Sr₂Cu₃O₅ (space group Cmmm, No. 65), (010) surface plane, slab: large by BEEF-vdW, on RPBE's structures => BEEF-vdW oxygen adsorption energy E_ads 1.82 eV